First-principles data

BSE on r²SCAN run on (HF)₄(ClF) (space group No. 4) finished: Bethe-Salpeter exciton binding energy Eb of the first Cl 1s absorption peak = 5.6 eV
BSE on r²SCAN run on SiHClF6 (space group P1) finished: Bethe-Salpeter exciton binding energy Eb of the first Cl 1s absorption peak = 8.0 eV